Calculated properties

| crystal | functional | remark | result |
|---|---|---|---|
| isolated Ru adatom at the A step of stepped Ru(0001), the step having a square microfacet and Ge in every third edge site | r2SCAN+rVV10 | this method missed its lab check on barriers; functionals disagree on its spin; the slab's magnetism may be an artefact; the added element's arrangement is assumed | hop barrier for an adatom attached at the step's foot, moving along the step 1.312 eV; Ehrlich–Schwoebel barrier for hopping (step-descent saddle energy minus terrace saddle energy) 0.577 eV; ESB for descent by exchange (descent transition state relative to terrace transition state) 0.094 eV |
| Cu/Cu(111), single adatom at a B-type step with alternating Cu and W edge atoms | r2SCAN+rVV10 | this method missed its lab check on barriers; the adatom is partly embedded, or the surface buckles under it; the added element's arrangement is assumed | hop barrier for an adatom attached at the step's foot, moving along the step 0.636 eV |
| isolated Ir adatom at an Si-alloyed A-type step edge on Ir(111) (Si in alternate edge sites) | RPBE | the same calculation in r2SCAN+rVV10 missed its lab check on barriers; the added element's arrangement is assumed | hop barrier for an adatom attached at the step's foot, moving along the step 1.240 eV; activation energy for hopping down over the step edge, starting at the upper edge 0.228 eV; step-edge exchange barrier for downward transport, referenced to the adatom at the upper edge 0.092 eV |